Task: estimate the DFT-PBE result for monoclinic TiCl4 [P2/c].
Answer: calculated bandgap 2.42 eV

Task: estimate the DFT-PBEsol result for the cubic BaCl2 (1 1 1) surface (8.5 Å film).
Answer: calculated bandgap 5.48 eV

Task: estimate the DFT-PBE result for the (10-10) surface of HgTe [P3221] (5.5 Å film).
Answer: calculated bandgap 0.21 eV
In the lab, bulk HgTe (zincblende, F-43m) shows a band gap of 0.0 eV (298 K, zero-gap, direct).

Task: estimate the HSE06@PBE result for Mg2ZnSTe2 [P3m1].
Answer: calculated bandgap 1.29 eV